According to r2SCAN meta-GGA, an isolated sheet of Ge1 Sc2 Te4 (strained +2.4% along both in-plane axes) (remark: doubtful) has a work function of 4.87 eV. According to DFT-LDA, S5 Se2 Sn4 Te1 (space group Cm, monoclinic) (+2.25% biaxial (001) strain at constant perpendicular cell length) has a density of states within about 0.4 eV of the Fermi energy of 0.142 states/eV per atom, a ΔE vs. the undeformed cell of 7.357 meV/atom and an average in-plane stress (tensile positive) of 2.075 GPa.